{"formula": "Ga4NP2Sb", "sg": "Pmm2", "xc": "r2SCAN meta-GGA", "N(E) within ~0.4 eV of EF [states/eV per atom]": 0.114}
{"formula": "Ba3SrAu4", "sg": "Im-3m", "case": "neutral interstitial N atom (N_i), supercell of 32 atoms", "xc": "HSE06 hybrid DFT", "N(E) within ~0.4 eV of EF [states/eV per atom]": 0.572}